First-principles data

Crystal & Space group & System & Functional & Mean radial displacement of the defect's first coordination shell (positive outward) [Å] & Largest displacement of a host atom [Å] \\
\hline
Sc$_{4}$Ir$_{7}$Si$_{6}$ & Im$\bar{3}$m, cubic & V$_\text{Si}$ (q = 0) center, 34 atoms per supercell & DFT-r2SCAN & 0.035 & 0.218 \\